DFT results

compound, symmetry, method, result
ScMgRhGa intermetallic, F-43m, r²SCAN, interband contribution to ε2 at 0.5 eV 50; interband contribution to ε2 at 0.75 eV 65; interband contribution to ε2 at 1 eV 27; interband contribution to ε2 at 1.25 eV 13; interband contribution to ε2 at 1.5 eV 7.6; interband contribution to ε2 at 2 eV 5.6
TiNbMo4, Cmmm, r²SCAN, interband contribution to ε2 at 0.5 eV 58; interband contribution to ε2 at 0.75 eV 47; interband contribution to ε2 at 1 eV 47; interband contribution to ε2 at 1.25 eV 43; interband contribution to ε2 at 1.5 eV 34; interband contribution to ε2 at 2 eV 28
YPdSi (yttrium palladium silicide), Pmmn, r²SCAN, interband contribution to ε2 at 0.5 eV 38; interband contribution to ε2 at 0.75 eV 27; interband contribution to ε2 at 1 eV 20; interband contribution to ε2 at 1.25 eV 19; interband contribution to ε2 at 1.5 eV 17; interband contribution to ε2 at 2 eV 15
TaRuIrZn intermetallic, F-43m, r²SCAN, interband contribution to ε2 at 0.5 eV 16; interband contribution to ε2 at 0.75 eV 17; interband contribution to ε2 at 1 eV 20; interband contribution to ε2 at 1.25 eV 24; interband contribution to ε2 at 1.5 eV 27; interband contribution to ε2 at 2 eV 27
Sc5Ga2Sn2 intermetallic, Cmce, r²SCAN, interband contribution to ε2 at 3 eV 11; interband contribution to ε2 at 5 eV 9.7
SrAgGe2 (strontium silver germanide), Pnma, r²SCAN, interband contribution to ε2 at 3 eV 16; interband contribution to ε2 at 5 eV 6.9
Ca2Pt4InSn3, P-4m2, r²SCAN, interband contribution to ε2 at 3 eV 6.6; interband contribution to ε2 at 5 eV 6.5
YZr2Ga4 intermetallic, I4/mmm, r²SCAN, interband contribution to ε2 at 0.5 eV 48; interband contribution to ε2 at 0.75 eV 36; interband contribution to ε2 at 1 eV 21; interband contribution to ε2 at 1.25 eV 22; interband contribution to ε2 at 1.5 eV 19; interband contribution to ε2 at 2 eV 15
MnRh2Ir5 intermetallic, I4/mmm, r²SCAN, interband contribution to ε2 at 3 eV 21; interband contribution to ε2 at 5 eV 5.6
Y3Rh8Sn, R3m, r²SCAN, interband contribution to ε2 at 3 eV 16; interband contribution to ε2 at 5 eV 8.8
SrNiIrCu intermetallic, R3m, r²SCAN, interband contribution to ε2 at 0.5 eV 62; interband contribution to ε2 at 0.75 eV 28; interband contribution to ε2 at 1 eV 17; interband contribution to ε2 at 1.25 eV 17; interband contribution to ε2 at 1.5 eV 19; interband contribution to ε2 at 2 eV 21
La12MgAl3, P4/mmm, r²SCAN, interband contribution to ε2 at 3 eV 8.6; interband contribution to ε2 at 5 eV 6.4